Simulation summary

r2SCAN+SOC run on ordered Ge₀.₅Si₃Sn₀.₅C₃ in Cm, neutral silicon vacancy defect (site 5 of 6), 28-atom supercell, elemental reference states (remark: doubtful: it includes the strain energy of another functional's geometry) finished: E_form = 0.79 eV
rVV10 run on ordered PtS₀.₇₅SeTe₀.₂₅ in Cm, neutral selenium vacancy defect (site 1 of 4), 24-atom supercell, elemental reference states (remark: doubtful: it relaxed to a cell whose proportions differ from the given one's by over 8%) finished: E_form = 1.34 eV
DFT-PBEsol run on TiPdNiSn in F4̄3m, neutral nickel-on-palladium antisite defect, 32-atom supercell, elemental reference states finished: E_form = 0.19 eV
DFT-PBEsol run on In2Al2N3P in Pm, neutral N vacancy (site 1 of 3), under -2.4% of biaxial strain in the (001) plane (on the ordered crystal's own axes), 32-atom cell, from the pure elements finished: E_form = -1.14 eV
hybrid DFT (HSE06) run on Ta5VCN5 in P3m1, neutral C vacancy, 48-atom cell, from the pure elements (remark: doubtful: it includes the strain energy of another functional's geometry) finished: E_form = 1.83 eV
DFT-PBEsol run on ordered Cd₀.₇₅Hg₀.₂₅Te in Pmm2, neutral tellurium vacancy defect (next to 3 Cd and 1 Hg), 32-atom supercell, elemental reference states finished: E_form = 1.88 eV
r2SCAN+rVV10 run on VPdS₂ in P6̄m2, neutral sulfur vacancy defect, 36-atom supercell, elemental reference states finished: E_form = 3.41 eV
PET-MAD-S 1.6 (machine-learned potential) run on ordered Ba₀.₅Ca₀.₅PtGa in P3̄m1, neutral calcium vacancy defect, 24-atom supercell, elemental reference states (remark: doubtful: it relaxed to a cell whose proportions differ from the given one's by over 8%) finished: E_form = 3.47 eV
DFT (r2SCAN) run on LuSi₂TaO₈ in I4̄m2, neutral oxygen vacancy defect (site 1 of 2), 36-atom supercell, elemental reference states finished: E_form = 6.12 eV
DFT-PBEsol run on Nb₅S₂ in I4/mmm, neutral interstitial oxygen atom, 35-site supercell, μ_Nb at the Nb-rich limit finished: E_form = -2.90 eV
hybrid DFT (HSE06) run on ordered Zr₀.₅Ti₀.₅Zn₂ in F4̄3m, neutral zinc vacancy defect, 24-atom supercell, elemental reference states (remark: doubtful: it includes the strain energy of another functional's geometry) finished: E_form = 1.72 eV
DFT-PBEsol run on La₂Ir₃PtSn₄ in P4̄m2, neutral tin vacancy defect (site 2 of 3), 30-atom supercell, elemental reference states finished: E_form = 2.91 eV
hybrid DFT (HSE06) run on Mg₆Pd₅Sn in C2/m, neutral palladium vacancy defect (site 3 of 3), 24-atom supercell, elemental reference states (remark: doubtful: it includes the strain energy of another functional's geometry) finished: E_form = 1.69 eV
DFT-PBEsol run on LaYGa₂Al₂ in P3̄m1, neutral aluminum vacancy defect, 24-atom supercell, elemental reference states finished: E_form = 1.59 eV
DFT-PBEsol run on Zr₅S₂ in P1̄, neutral zirconium-on-sulfur antisite defect, 28-site supercell, μ_S at the S-rich limit finished: E_form = 7.07 eV
r2SCAN-L run on HfIrGa₅ in P4/mmm, neutral hafnium self-interstitial, 28-atom supercell, elemental reference states (remark: doubtful: it includes the strain energy of another functional's geometry) finished: E_form = 0.14 eV
r2SCAN+D3(BJ)+SOC run on Ba2Au3Sn4Ge in P-4m2, neutral Au vacancy (4-fold site), 30-atom cell, from the pure elements (remark: doubtful: it includes the strain energy of another functional's geometry) finished: E_form = 1.09 eV
hybrid DFT (HSE06) run on HfFe₄Al in F4̄3m, neutral hafnium vacancy defect, 24-atom supercell, elemental reference states (remark: doubtful: it includes the strain energy of another functional's geometry) finished: E_form = 2.73 eV
DFT (r2SCAN) run on ordered Sc₀.₂₅In₀.₅Al₀.₂₅N in Amm2, neutral indium vacancy defect, 32-atom supercell, elemental reference states finished: E_form = 6.13 eV
PET-OMat-S (machine-learned potential) run on GaBPAs in R3m, neutral boron-on-arsenic antisite defect, (0001) biaxial strain ε = -1.2% (indexed on the ordered crystal's axes), 28 atoms per cell, elemental reference states finished: E_form = 2.05 eV
rev-vdW-DF2 run on Ti₆Ru₇Al₁₆ in Fm3̄m, neutral titanium vacancy defect, 29-atom supercell, elemental reference states (remark: doubtful: it includes the strain energy of another functional's geometry) finished: E_form = 1.45 eV
DFT (r2SCAN) run on ordered In₀.₅Ga₀.₅Se₀.₇₅Te₀.₂₅ in Cm, neutral tellurium vacancy defect, 48-atom supercell, elemental reference states (remark: doubtful: it includes the strain energy of another functional's geometry) finished: E_form = 2.29 eV
PET-OMat-S (machine-learned potential) run on LaNi₂Al₃ in P6/mmm, neutral aluminum-on-nickel antisite defect, 54-atom supercell, elemental reference states finished: E_form = 0.55 eV
DFT-PBEsol run on Fe₆BSi₂ in P31m, neutral iron vacancy defect (13-fold site), 27-atom supercell, elemental reference states finished: E_form = 1.36 eV